crystal & symmetry & case & functional & result \\
\hline
rhombohedral Al$_{2}$PAs & R3m & +1% biaxial (0001) strain at constant perpendicular cell length & PBEsol & mean nearest-neighbour distance 2.406 Å; d$_{min}$(Al–first shell) 2.379 Å; largest Al–ligand distance in the first coordination shell 2.466 Å \\
hexagonal Hf$_{3}$Co$_{3}$GeSi$_{2}$ & P$\bar{6}$2m & - & SevenNet-0 (machine-learned potential) & wavenumber of the lowest-lying optical phonon at the Brillouin zone centre (negative if imaginary) 89.43 1/cm \\